{"formula": "HfZrC2", "sg": "#166", "case": "+2% (0001) biaxial strain, out-of-plane dimension fixed", "xc": "DFT (LDA)", "mean density of states in a window of roughly ±0.2 eV centred on EF [states/eV per atom]": 0.149, "strain energy [meV atom⁻¹]": 17.59, "half-trace of the in-plane stress tensor (compression negative) [GPa]": 11.46}
{"formula": "copper dioxide", "sg": "#227", "case": "under biaxial strain of -2% in the (001) plane", "xc": "DFT-PBEsol", "mean density of states in a window of roughly ±0.4 eV centred on EF [states/eV per atom]": 1.042, "maximum spin magnetic moment on a single atom [μ_B]": 0.000}
{"formula": "CoRuAl", "sg": "#216", "case": "in the CoCuAl lattice", "xc": "DFT-PBEsol", "total magnetic moment per atom [μB/atom]": 0.7}
{"formula": "ThAu2", "sg": "#191", "xc": "DFT-r2SCAN", "remark": "without LO-TO splitting", "ω_max(Γ) [cm^-1]": 143}
{"formula": "MgSnZn2O4", "sg": "#111", "xc": "SevenNet-0 (machine-learned potential)", "cell volume per atom [A^3/atom]": 14}
{"formula": "Co9Pt2Pd", "sg": "#123", "xc": "SevenNet-l3i5 (machine-learned potential)", "bulk modulus B [GPa]": 193}
{"formula": "CaZn3O4", "sg": "#38", "xc": "RPBE", "cell volume per atom [A^3/atom]": 14}
{"formula": "GeSi15", "sg": "#38", "xc": "PBE0@PBE", "computed band gap [eV]": 1.8}
{"formula": "NiPt", "sg": "#166", "case": "+2% (0001) biaxial strain, out-of-plane dimension fixed", "xc": "DFT-PBE", "remark": "doubtful", "strain energy [meV atom⁻¹]": 16.19}
{"formula": "Mg3ZnO4", "sg": "Cmmm", "case": "-1% biaxial strain in the (001) plane", "xc": "DFT-PBEsol", "longest Mg bond length in the first coordination shell [Å]": 2.109, "lattice strain Δd/d0 of the (001) planes [%]": 0.560}
{"formula": "magnesium difluoride", "sg": "#74", "case": "initial space group C2/m", "xc": "AM05", "remark": "doubtful: it includes the strain energy of another functional's geometry", "energy relative to the Imma phase [meV atom⁻¹]": -0.07}
{"formula": "CaFeAlO4", "sg": "#37", "xc": "PBE+U", "computed k-mesh bandgap (can be wider than the actual bandgap, values under 0.1 eV given as 0) [eV]": 2.74}
{"formula": "LiBiHf2O6", "sg": "#123", "xc": "SevenNet-0 (machine-learned potential)", "ΔHf [eV atom⁻¹]": -2.6}
{"formula": "In2Ga6Te3Se5", "sg": "#156", "case": "0.5 GPa", "xc": "r²SCAN+D3(BJ)", "directionally averaged hole effective mass (harmonic mean) [m_0]": 0.248}
{"formula": "RhCuAl2", "sg": "#123", "case": "under biaxial strain of +2% in the (001) plane", "xc": "PET-OMAD-S (machine-learned potential)", "lowest q = 0 optical phonon frequency ν_opt (minus sign if imaginary) [cm^-1]": 132.4}
{"formula": "CdPTe3", "sg": "#12", "case": "-4.5% (001) biaxial strain, out-of-plane dimension fixed", "xc": "PBE+D3(BJ)", "computed band gap [eV]": 0.0}
{"formula": "Sr2GeVO6", "sg": "#164", "xc": "DFT-PBEsol", "remark": "without LO-TO splitting", "ω_max(Γ) [cm^-1]": 664}
{"formula": "BC8 elemental tin", "xc": "WC", "mean density of states in a window of roughly ±0.2 eV centred on EF [states/eV per atom]": 0.329}
{"formula": "MoSSe", "sg": "#186", "xc": "GFN1-xTB (tight binding)", "remark": "doubtful: it relaxed to a cell whose proportions differ from the given one's by over 8%", "cell volume per atom [A^3/atom]": 19}
{"formula": "Ru3Ge", "sg": "Pm-3m", "case": "on the lattice of Fe3Ge", "xc": "DFT-PBEsol", "average nearest-neighbor distance [Å]": 2.543, "average nearest-neighbor distance at the 12-coordinate Ru site [Å]": 2.543}
{"formula": "GaB3N2P2", "sg": "#25", "xc": "WC", "computed band gap [eV]": 0.5}
{"formula": "Sc3InN4", "sg": "#12", "case": "6 GPa", "xc": "DFT-r2SCAN", "cell volume per atom [A^3/atom]": 11}
{"formula": "Pt3CoSi4", "sg": "#6", "xc": "PET-OMat-S (machine-learned potential)", "ΔHf [eV atom⁻¹]": -0.6}
{"formula": "Hf2Zr2TiN5", "sg": "#166", "case": "under biaxial strain of +0.5% in the (0001) plane", "xc": "SevenNet-l3i5 (machine-learned potential)", "cell volume per atom [A^3/atom]": 12}
{"formula": "SrPbTi2O6", "sg": "#107", "xc": "MACE-MPA-0 (machine-learned potential)", "lowest q = 0 optical phonon frequency ν_opt (minus sign if imaginary) [cm^-1]": 39.18}
{"formula": "TaO2", "case": "sheet", "xc": "DFT-PBEsol", "mean density of states in a window of roughly ±0.2 eV centred on EF [states/eV per atom]": 0.687}
{"formula": "NaLiTaNbO6", "sg": "#146", "xc": "DFT (LDA)", "remark": "doubtful: it includes the strain energy of another functional's geometry", "ΔHf [eV atom⁻¹]": -3.0}
{"formula": "LuAl3O6", "sg": "#146", "xc": "DFT-r2SCAN", "lowest q = 0 optical phonon frequency ν_opt (minus sign if imaginary) [cm^-1]": 157.0}
{"formula": "cubic rhenium(VI) oxide", "case": "uniaxially strained by +2% along [001], zero transverse strain", "xc": "DFT-r2SCAN", "remark": "without LO-TO splitting", "ω_max(Γ) [cm^-1]": 676}
{"formula": "TiSiC2", "sg": "#186", "xc": "DFT-PBEsol", "computed smallest direct gap [eV]": 0.985}
{"formula": "Pt5AgCu3Al3", "sg": "#10", "case": "under biaxial strain of -1% in the (100) plane", "xc": "DFT-PBEsol", "cell volume per atom [A^3/atom]": 14}
{"formula": "Na2HfMoO6", "sg": "R3", "case": "+0.5% uniaxial strain along [1-100]", "xc": "DFT-PBEsol", "mean ε_trans [%]": -0.129}